Calculations on a surface Ta atom (bonded to 10 Ta, and to Si of the adsorbate; level with the adsorbate-free surface's top heavy atom) beside the adsorbed product of the step SiHMe3 → SiMe3* + H* on bare Ta(110) (coverage 0.81 per nm²) with PBEsol ΔSCF on r2SCAN+rVV10 geometries (remark: its lab check passed, but had no case like this; the product may have lower forms) yield a core-level Ta 4f7/2 binding energy (from the Fermi level, calibrated to one measured line) of 21.89 eV and a core-level Ta 4f7/2 binding-energy shift (relative to the substrate's own line) of 0.32 eV.
With PBEsol ΔSCF on r2SCAN+rVV10 geometries, we obtain for a surface Ta atom (bonded to 3 N, and to O and C of the adsorbate; level with the adsorbate-free surface's top heavy atom; Ta-N 2.22 to 2.27 Å, Ta-adsorbate O 2.09 Å, Ta-adsorbate C 2.36 Å) beside reacted acetic acid (split into C2H3O (on Ta), O (on Ta) and H (on Ta)) on bare θ-TaN(0001), ending in Ta (θ = 1.12 nm⁻²) (remark: its lab check passed, but had no case like this; the surface is metastable, as it has a lower form; its calibration, in a metal, may not carry over; other products may be lower) a core-level Ta 4f7/2 binding energy (from the Fermi level, calibrated to one measured line) of 23.20 eV.